SiH3Cl(a) → SiH2Cl(a) + H(a) on the Si-terminated (10-12) face of NbSi2 by harmonic transition-state theory on RPBE//rev-vdW-DF2 → log10 of the forward rate constant in s⁻¹ (200 °C) 13.0, log10 of the forward rate constant in s⁻¹ (300 °C) 13.1, log10 of the forward rate constant in s⁻¹ (400 °C) 13.1, log10 of the backward rate constant in s⁻¹ (300 °C, per site at unit coverages) 9.2, log10 of the reaction probability per collision from the gas (300 °C) -1.8
monoclinic HfO2 in P21/c, B_i, spin magnetic moments of 0 and 1 μB in charge states +1 and 0, respectively by DD-r2SCAN (remark: one charge is never the lowest (negative U); from an extrapolated curve; such values missed their lab check) → relaxation energy (charge 0, from the geometry of charge +1) 1.11 eV, Huang Rhys factor (charge 0, from the geometry of charge +1) 26
a-Al2O3 with an OH site density of 7.2 sites/nm², reaction O-H* + MoO2Cl2 → O-MoO2Cl* + HCl at a full inhibitor layer of tris(dimethylamino)(methyl)silane (bound by SiMe(NMe2)3 + H* → SiC5H15N2* + C2H7N; 1.8 per nm²), 1.11 nm² slab cell, gas phase at 10 Pa by transition-state theory on r2SCAN+rVV10 (remark: not checked against measurements; one patch of a glass that a learned potential made; other bonds change too; the slab has a lower form; with estimated vibrations) → Arrhenius activation energy of the reaction from the adsorbed state (400 °C) 1.14 eV, log10 of the prefactor of the reaction from the adsorbed state in s⁻¹ (400 °C) 13.2, log10 of the rate constant of the reaction from the adsorbed state in s⁻¹ (400 °C) 4.7, log10 of the reverse rate constant in s⁻¹ (400 °C) 9.9, log10 of the reaction probability per collision (400 °C) -4.1
surface reaction CH3NH_ads → CH2NH_ads + H_ads on single-crystal Ru(10-15) by optB88-vdW//rev-vdW-DF2 (remark: the same calculation in rev-vdW-DF2 missed its lab check) → activation barrier from the adsorbed reactant 0.62 eV
gaseous CH2NMe2, name: dimethylaminomethyl radical by B2GP-PLYP-D3(BJ)//ωB97X-D3(BJ) → adiabatic ionization energy 5.47 eV
a-In–Ga–Zn–O with cation ratio In:Ga:Zn = 1:1:2, O atom (bonded to 1 In, 1 Ga and 1 Zn at 1.84 to 2.08 Å), no defects, quench #4 by r2SCAN (remark: such values missed their lab check; a learned potential made the glass) → quadrupole coupling C_Q of ¹⁷O 4.01 MHz, field-gradient asymmetry η 0.05
InGaZnO4 (amorphous, low density, 5.24 g/cm³), O atom (bonded to 2 Ga and 1 Zn; 3.15 Å from the defect) at interstitial H (charge -1; as a hydroxyl; nearest metals Zn at 2.4 Å, Zn at 2.4 Å, Ga at 2.6 Å, In at 2.9 Å and In at 3.5 Å) by r2SCAN (remark: such values missed their lab check; a learned potential made the glass; it may ionize in a larger cell; metals trap two of the electrons, and in HSE06 such forms are almost never as stable as charge +1) → quadrupole coupling C_Q of ¹⁷O 5.40 MHz, field-gradient asymmetry η 0.16
the gas-phase dissociative ionization e⁻ + Zn(OtBu) → Zn + OtBu⁺ (rearranged) + 2 e⁻ by ωB97M-V//ωB97X-D3(BJ) (remark: not checked against measurements; unsure, as CCSD(T) disagrees) → thermochemical threshold energy at 0 K 7.04 eV
first transition state in the aqueous cleavage of the Si-O bond of Si(C3H7)(OH)2-OSiH3 (a cluster model of a low-k film or a silane's monolayer) by HF with H3O⁺, 3 further explicit waters, etchant at 1 mol/L, its parts already together, associative path; at this point: Si-F forms and 3 H transfers by ωB97M-V/SMD//B3LYP-D4 → Si-O Wiberg bond order (bond to the leaving group) 0.76, intrinsic atomic orbital charge on the central Si 1.81 e, intrinsic atomic orbital charge on the leaving O -1.00 e, Si-F Wiberg bond order (forming bond) 0.17
boron-doped 3C-SiC (F-43m) with [B_C] = 7.6×10²⁰ cm⁻³ (1.56% of that sublattice), periodic neutral impurities, r2SCAN lattice of the undoped host, spin-orbit coupling neglected by r2SCAN (remark: not checked against measurements) → theoretical band gap of the undoped host 1.720 eV
polar orthorhombic ZrO2, K_Zr by r2SCAN with HSE06 band edges + a polaron self-interaction correction (remark: a charge may not be stable) → zero phonon line (electron capture at charge -2) 3.90 eV, relaxation energy (electron capture at charge -2) 1.36 eV, mean phonon energy (electron capture at charge -2) 63 meV, lower bound on the Huang Rhys factor (electron capture at charge -2) 21.6, classical barrier to nonradiative capture (electron capture at charge -2) 1.20 eV, emission width at 300 K (electron capture at charge -2) 0.75 eV
nickel-doped tetragonal Hf0.5Zr0.5O2 (space group P42/nmc) with Ni on 6.25% of its cation sites and compensating vacancies on 3.12% of its O sites, zero external stress, random alloy modelled by one Hf15Zr15Ni2O62 SQS by r2SCAN (remark: the same calculation in r2SCAN+rVV10 missed its lab check; the tetragonal cell is distorted, and is tetragonal only on average) → mean static permittivity (at fixed strain) 31.6, lowest principal static permittivity (at fixed strain) 19.9, middle principal static permittivity (at fixed strain) 30.7, highest principal static permittivity (at fixed strain) 44.2
gaseous FeOF2, name: difluorooxoiron by PBE0-D3(BJ)//ωB97X-D3(BJ) (remark: the triplet is spin-contaminated, so the true gap may differ much) → electronic energy of the triplet relative to the quintet 0.37 eV
the reaction cyclo[CCHCH(O)CH2CH2CH]* + O* → cyclo[CCCH2CH2CH(O)CH]* + OH* on W(110) by optB88-vdW//rev-vdW-DF2 (remark: not checked against measurements) → reaction energy (each species adsorbed separately) 0.41 eV
β-Si3N4 in P63/m, Sb_Si by r2SCAN with HSE06 band edges (remark: a charge may not be stable; the host's gap may be too narrow; this method missed its lab check) → transition level above valence band (-1/-2) 5.07 eV, transition level below conduction band (-1/-2) 0.70 eV
freestanding Hf0.5Zr0.5O2 membrane with (112) faces and 8 cation layers, derived from the tetragonal P42/nmc polymorph, Miller indices referred to a 3.6 × 3.6 × 5.2 Å cell, alternating Hf and Zr planes, 3 HCl adsorbed per 37 Å² cell on each surface by r2SCAN+rVV10 (remark: not checked against measurements; it may have no barrier to the lower form; only metastable) → mean cation Bader charge in cation layer 1 (counted from the surface, mean of both faces) 2.64 e, mean cation Bader charge in cation layer 2 (counted from the surface, mean of both faces) 2.65 e, mean cation Bader charge in cation layer 3 (counted from the surface, mean of both faces) 2.70 e, mean cation Bader charge in cation layer 4 (counted from the surface, mean of both faces) 2.68 e
the gas-phase dissociative electron attachment e⁻ + GaCl(NMe2)2 → Ga(NMe2)2 + Cl⁻ by PBE0-D3(BJ)//ωB97X-D3(BJ) (remark: not checked against measurements) → thermochemical threshold energy at 0 K 0.97 eV
wurtzite InN in P63mc, S_N, atoms exchanged with reservoirs of the pure elements by r2SCAN with HSE06 band edges (remark: an unsure finite-size correction; not converged with the cell's size; not checked against measurements) → formation energy with Fermi level in mid gap -1.87 eV, most stable charge with Fermi level in mid gap 1 e
B2 adsorbed on Si-terminated NiSi2(111) by rev-vdW-DF2 (remark: this method missed its lab check) → formation energy (against BH3(g) and H2(g)) -0.05 eV
reactant complex of the gas-phase reaction HfCp2Cl2 + Si(OH)2(OSiH3)2 → Hf(OSi(OH)(OSiH3)2)Cp2Cl + HCl, singlet; second reactant: a molecular model of a geminal silanol; surface modeled: silica by r2SCAN-D4//ωB97X-D3(BJ) (remark: not checked against measurements) → enthalpy at 298 K relative to the separated reactants -38.7 kJ/mol
aqueous-phase hydrolytic Si–Cl bond scission facilitated by HF in the SiH2(SiH3)–Cl cluster representing a halogen-etched Si surface, plus 3 explicit H2O, etchant conc. 1 M, proceeding associatively by DLPNO-CCSD(T)/CBS//B3LYP-D4 plus ωB97M-V/SMD solvation (remark: this method missed its lab check; no saddle was found, so a constrained structure stands in for it) → Gibbs energy of the first transition state relative to the separated reactants (Si-O forms, 25 °C) 34.6 kJ/mol
H solutes at the symmetric Σ11 (113)[1-10] tilt boundary in fcc Cu, solute coverage of 1.18 nm⁻² by RPBE (remark: the same calculation in r2SCAN missed its lab check) → segregation energy from its most stable site in bulk Cu (negative if bound) (most stable site) -0.08 eV
Cl on S's site beside Cl on S's site in the same plane in free-standing monolayer 2H-WS2 by r2SCAN+rVV10 → most stable charge with Fermi level in mid gap 1 e
oxidation of the Si-Si bond in the silicon cluster model Si(SiH3)F2-SiH3 by aqueous H2O2/NH3, nonconcerted oxidation, 3 additional explicit H₂O, 1 M preformed etchant complex by ωB97M-V/SMD//B3LYP-D4 (remark: this method missed its lab check; the change with temperature is unreliable) → Gibbs energy barrier at 80 °C (largest rise from the reactants or any minimum reached first) 33.8 kJ/mol, log10 of the Eyring rate per bond in s⁻¹ (80 °C, 1 mol/L of preassociated etchant) 7.9